Calculated properties

## Ga-doped tetragonal (P42/nmc) ZrO2 with Ga on 12.5% of cation sites and compensating vacancies on 3.12% of O sites, lattice-matched to the polar phase's (111) plane under +2% biaxial strain, own minimum-energy orientation, cation disorder from a single Zr28Ga4O62 SQS
r²SCAN+rVV10 results
remark: the tetragonal cell is distorted, and is tetragonal only on average
density: 5.831 g/cc
effective infrared-active mode frequency: 259 cm-1

## •Si≡(Ge,O,Si) dangling bond near the interface of the HfO2/SiO2/Si0.75Ge0.25(001) stack with the Si0.75Ge0.25 strained to Si, 0.6 Å into the Si0.75Ge0.25 from interface 1, the upper (001) face of Si0.75Ge0.25 against SiO2, total charge 0, reaction: among the atoms of Si-Cl + H2O, a step that breaks Si-Cl and O-H and forms Si-O, Hf-Cl and O-H
HISS results
remark: one path at one site in one model; a more direct path may be much lower; not checked against measurements
forward reaction barrier: 1.95 eV
back-reaction barrier, Eb,rev: 4.14 eV

## an isolated pair of neutral S and Rb atoms, lowest electronic state found, head-on collision, by centre-of-mass energy
scalar-relativistic Hartree-Fock results
remark: not checked against measurements
r_min(E = 1 eV): 2.144 Å
r_min(E = 3 eV): 1.981 Å
r_min(E = 10 eV): 1.685 Å
r_min(E = 30 eV): 1.363 Å
r_min(E = 100 eV): 1.060 Å
r_min(E = 300 eV): 0.778 Å

## CH3C(O)NC* → CH3CO* + CN* on Ru(0001)
rev-vdW-DF2 results
breaking N-C bond distance at the TS: 1.80 Å
ν‡ (magnitude of the imaginary frequency, fixed slab): 334 cm-1
q_ads(TS), net Bader charge: -1.05 e
ZPVE correction to the forward barrier height: -0.09 eV

## IrAl(110) slab with one Sn atom substituted at the Ir site 0.3 Å below its Al/Ir-terminated surface
r²SCAN+rVV10 on rescaled rev-vdW-DF2 geometries results
remark: the same calculation in rev-vdW-DF2 missed its lab check on pure metals
E_sub (Sn replacing Ir, solid α-Sn and solid Ir references): 0.83 eV
energy of segregation from the corresponding site 4.4 Å deep to this site (negative if favorable): -3.49 eV

## silicon dangling bond with back bonds to two oxygen atoms and one silicon atom near the interface of SiO2 with Si0.75Ge0.25(110) strained to match the silicon lattice, 1.4 Å into the amorphous SiO2 from interface 1, total charge 0, reaction: Si• + NH3 → Si-NH2 + H
LC-ωPBE results
remark: one path at one site in one model; the released atom ends up bonded, not free; an end point may not be fully relaxed; the path dips below its end; not checked against measurements
reaction energy ΔEr (EFS − EIS): -0.38 eV

## fluorine–zinc neutral-atom pair in isolation, zero of energy at infinitely separated atoms, lowest electronic state obtained
scalar-relativistic ωB97M-V results
remark: not checked against measurements
energy relative to the separated atoms at R = 0.45 Å: 719.4 eV
energy relative to the separated atoms at R = 0.5 Å: 518.7 eV
energy relative to the separated atoms at R = 0.6 Å: 287.8 eV
energy relative to the separated atoms at R = 0.7 Å: 170.3 eV
energy relative to the separated atoms at R = 0.8 Å: 103.8 eV
energy relative to the separated atoms at R = 0.9 Å: 62.02 eV

## amorphous SiO2 with 4.1 OH per nm², C atom (in C6H20AlN3; bonded to 3 H and N; C-N 1.49 Å; one of 4 alike) of reacted Al(NMe2)3 (turned into C6H20AlN3 (with H2 from the slab, on O)), coverage 0.69 per nm²
PBEsol ΔSCF on r²SCAN+rVV10 geometries results
remark: its lab check passed, but had no case like this; one small patch, and a learned potential made the glass; the surface is metastable, as it has a lower form; other products may be lower
C 1s XPS peak position on a binding-energy scale zeroed at the adsorbate-free surface's vacuum level and calibrated with one measured line: 291.75 eV

## H interstitial in 4:1:1 (In:Ga:Zn) amorphous In-Ga-Zn oxide, averaged over O sites with 2 In + 2 Ga neighbours
DFT-r2SCAN results
remark: a learned potential made the glass; not checked against measurements
site energy relative to the O-site mean in charge state +1: 0.34 eV

## Cu3Au intermetallic [Pm-3m], superlattice intrinsic stacking fault (SISF) on (111), R = 1/3[-1-12], strain along the fault normal ε = −3%, incl. work against the constant normal stress
RPBE on r²SCAN geometries results
remark: the same calculation in r2SCAN missed its lab check
planar fault energy: 66.5 mJ/m²

## ZnInGaO4 [R3m], Zr on In's site, ordered model, charge +1, no free-carrier scattering, 1e20 defects/cm³
r²SCAN + T-matrix and Boltzmann transport results
remark: this method missed its lab check on dopants that give free carriers; the defect's scattering is probably a little low; the change in the bonds probably reaches beyond the atoms calculated; the real, disordered material conducts heat much less well
mean defect-induced phonon scattering rate at 0.5 THz: 0.0030 ns⁻¹
mean defect-induced phonon scattering rate at 1 THz: 0.049 ns⁻¹
mean defect-induced phonon scattering rate at 1.5 THz: 0.29 ns⁻¹
mean defect-induced phonon scattering rate at 2 THz: 1.6 ns⁻¹
mean defect-induced phonon scattering rate at 3 THz: 28 ns⁻¹
mean defect-induced phonon scattering rate at 4 THz: 23 ns⁻¹

## Al(111) at a terrace loading of 0.9 Br/nm², etch step *AlBr + *Br → AlBr2(g) (the Al is an adatom, and takes Br from the terrace), surface area of 1.10 nm² per cell
rev-vdW-DF2//r²SCAN+rVV10 results
remark: not checked against measurements; the saddle may be that of another motion
ΔE‡: 0.04 eV
reverse barrier height referenced to the adsorbed products: 0.31 eV

## gas-phase DEA channel HfF3(NH3) + e⁻ → HfF2(NH3)⁻ (as loosely bound fragments) + F
PBE0-D3(BJ)//ωB97X-D3(BJ) results
remark: not checked against measurements
thermodynamic threshold energy at 0 K: 6.49 eV

## amorphous gallium zinc oxide with an atomic Ga:Zn ratio of 1:1, O atom (bonded to 2 Ga and 1 Zn; 2.84 Å from the defect) at an O vacancy (charge +2; the missing O was bonded to 2 Ga and 1 Zn; nearest metals Zn at 2.7 Å, Ga at 2.7 Å, Ga at 3.1 Å, Zn at 3.7 Å and Ga at 3.8 Å)
DFT-r2SCAN results
remark: not checked against measurements; a learned potential made the glass; without the cell's charged background, about 0.2 eV higher per unit of positive charge; with the core hole its sign may differ
O 1s binding energy shift in the initial-state approximation, relative to the O mean in the pristine film: 0.39 eV
defect-induced initial-state shift in the O 1s binding energy of the same atom: 0.24 eV

## ZnO (zinc oxide), V_Zn–Li_Zn pair, charge -2, spin 1/2, about C1 symmetry, nucleus: Li with 4 O at 1.92 to 1.98 Å, part of the defect, 1.98 Å from the atom with the most spin
DFT-HSE06 results
contact hyperfine coupling to the lithium-7 nucleus: -3.14 MHz
anisotropic ⁷Li hyperfine constant b (A∥ = a + 2b): 3.02 MHz
nuclear quadrupole coupling constant of lithium-7: -0.13 MHz
spin-up minus spin-down electron count in the atom's Voronoi cell: -0.002 electrons
l = 1 component of the spin population in the atom's PAW sphere: -0.001 electrons

## amorphous Ta2O5 with 4.7 OH per nm², reaction O-[C5H13O2Si]* + HfCl4 → O-HfCl3* + [C5H13O2Si]Cl at a full inhibitor layer of trimethoxy(propyl)silane (bound by Si(nPr)(OMe)3 + H* → SiC5H13O2* + CH4O; 1.6 per nm²), 1.27 nm² cell
r²SCAN+rVV10 results
remark: not checked against measurements; one patch of a glass that a learned potential made; the slab has a lower form
TS energy relative to separated reactants: 0.39 eV
activation barrier relative to the adsorbed state: 1.82 eV
reaction energy from the separated reactants to the adsorbed products: -0.64 eV
overall reaction energy, separated reactants to separated products: 0.54 eV